formula	space group	functional	result
rhombohedral MgPd2Zn2Ga2	R-3m, #166	r2SCAN	E_f -0.44 eV/atom
orthorhombic HfZr2Ir2PdAl3	Amm2, #38	r2SCAN	magnitude of e²qQ/h at the Zr site 30.0 MHz; Zr NQR frequency ν_NQR (highest line) 8.92 MHz; Vzz(Pd) 8.05 ×10²¹ V/m²; EFG asymmetry parameter η at the Pd site 0.10; magnitude of e²qQ/h at the Pd site 129 MHz; Pd NQR frequency ν_NQR (highest line) 38.5 MHz